DFT results

[DLPNO-CCSD(T)/CBS//B3LYP-D4 plus ωB97M-V/SMD solvation] HF-induced Si–C bond scission in SiF3–CH3 (low-k OSG cluster model) in water, 4 additional explicit water molecules, 1 M etchant, associative mechanism (remark: this method missed its lab check): Gibbs free energy barrier at 25 °C (largest rise from the reactants or any preceding minimum) = 149.1 kJ mol⁻¹, log10 of the per-bond transition state theory rate in s⁻¹ at 25 °C in 1 M etchant = -13.3
[LAK on r2SCAN geometries] amorphous oxide with a metal composition of In:Ga:Zn = 1:1:2, H atom (neighbours Zn at 1.69 Å (which has 3 O), Zn at 1.72 Å (3 O); nearest O at 2.66 and 2.77 Å) at interstitial H (charge -1; as H on metal; nearest metals Zn at 1.7 Å, Zn at 1.7 Å, Zn at 2.7 Å, In at 2.9 Å and Zn at 3.0 Å) (remark: such values missed their lab check, which had only other elements; a learned potential made the glass; usually not the lowest form at this charge): ²H quadrupolar coupling constant (C_Q) = 0.047 MHz, quadrupolar asymmetry parameter ηQ = 0.60